Computed values

tetragonal Na4Mn4PAs3 [P4mm, No. 99] by DFT-PBEsol => theoretical VBM–CBM gap 0.17 eV